Crystal & System & Method & Remark & Segregation energy from the film's middle (negative if favorable) [eV per La] \\
\hline
vacuum-separated Hf$_{0.5}$Zr$_{0.5}$O$_{2}$ (001) slab containing 6 cation planes and constructed from the antipolar orthorhombic structure (space group Pbca) & indexed on a 10.0 × 5.2 × 5.1 Å cell, Hf and Zr in alternate planes, bare, doped with 2 La for Hf and 1 O vacancy per 53 Å² cell, dopants in the outermost cation layer & LDA on r²SCAN+rVV10 geometries & the same calculation in r2SCAN+rVV10 missed its lab check; the doped film is only metastable with the dopants in the middle & -1.201 \\